Task: estimate the HSE06 on r²SCAN geometries result for a Ga atom (bonded to 4 O; 2.99 Å from the defect) at interstitial H (charge -1; as a hydroxyl; nearest metals Zn at 2.5 Å, In at 2.7 Å, Zn at 2.7 Å, Ga at 3.0 Å and Zn at 3.2 Å) in amorphous InGaZnO4 with a low mass density of 5.24 g cm⁻³ (remark: such values missed their lab check; a learned potential made the glass; metals trap two of the electrons, and in HSE06 such forms are almost never as stable as charge +1; includes a lasting rearrangement of the glass).
Answer: ⁷¹Ga quadrupole coupling constant (C_Q) 26.5 MHz

Q: What does DFT (r2SCAN) give for a Ga atom (bonded to 4 O at 1.78 to 1.86 Å) in amorphous In-Ga-Zn oxide (In:Ga:Zn = 2:1:2) (defect-free, quenched sample 4) (remark: such values missed their lab check; a learned potential made the glass)?
A: The ⁷¹Ga quadrupole coupling constant (C_Q) is -15.6 MHz and the electric field gradient asymmetry parameter is 0.86.